Simulation summary

According to HSE06, Nb3Au in Pm-3n has a density of states within about 0.2 eV of the Fermi energy of 1.089 states/eV per atom.
According to PBEsol, KNaCdSnS4 in C2 has a D_calc of 3.610 g/cm3, an average nearest-neighbor distance of 2.587 Å, an a-axis lattice constant of 8.405 Å, a lattice constant b of 25.65 Å, a lattice parameter c of 6.806 Å and a β (conventional cell) of 127.6 deg.
According to PET-OMat-S (machine-learned potential), Ta4Mn in I4/m (remark: without LO-TO splitting) has a highest optical phonon frequency at Γ of 212 cm-1.
According to r2SCAN, TiRuSi in Pnma (under uniaxial strain of +2% in the [010] direction, other dimensions fixed) (remark: doubtful: the average over energy may be far from the value at the Fermi level itself, and can even change the other way) has a density of states within about 0.4 eV of the Fermi energy of 0.431 states/eV per atom.
According to PBEsol, LaPdAl5 in P4/mmm has a calculated electronic band gap of 0.0 eV.
According to PBEsol+SOC, RuFe2AlC in P4/mmm has a magnetic moment of 0.6 μB/atom.
According to HSE06, CsBH2F2 in P1 has a formation energy of -1.7 eV atom⁻¹.
According to OFR2, LaCrC2 in Amm2 (under 4 GPa pressure) has a density of states within about 0.2 eV of the Fermi energy of 0.358 states/eV per atom, an average vF of 3.223 10⁵ m/s, a spin polarisation near the Fermi level of 25.91 % and a maximum local spin moment of 1.802 μB.
At the PET-OMat-S (machine-learned potential) level, CuNi3Sn3 in Cm (remark: without LO-TO splitting) shows a highest optical phonon frequency at Γ of 248 cm-1.
At the PBEsol level, NaAgTa2N4 in P1 (remark: doubtful: it relaxed to a cell whose proportions differ from the given one's by over 8%) shows a volume of 15 Å^3/atom.
According to PBEsol, ordered Na0.5Li0.5BaNb2O6 in I4/mmm (under 9 GPa pressure) has a density of states within about 0.4 eV of the Fermi energy of 0.168 states/eV per atom.
According to PBEsol, KAuPSe3 in C2/m ([100] axis strained uniaxially by +2.4%) has a volume of 27 Å^3/atom.
According to TM, ordered CrSCl0.5I0.5 in Pmm2 has a magnetic moment of 1.0 μB/atom.
At the HSE06 level, Pb2Cd2SnS5 in I4mm ((110)-plane biaxial strain: +0.5%) shows a calculated smallest valence-to-conduction band gap at the same k-point of 1.049 eV, an energy relative to the unstrained structure of 0.207 meV/atom and an average in-plane stress (tensile positive) of 0.447 GPa.
According to rVV10, C22H32O4 in P-1 has a formation energy of -0.2 eV atom⁻¹.
According to SevenNet-l3i5 (machine-learned potential), Cs2YScS4 in P-3m1 has a Voigt–Reuss–Hill shear modulus of 23.18 GPa, a modulus of elasticity (Hill average) of 58.85 GPa, an elastic tensor component C11 of 73.80 GPa, an elastic tensor component C12 of 26.71 GPa, an elastic tensor component C13 of 24.56 GPa and an elastic tensor component C33 of 83.50 GPa.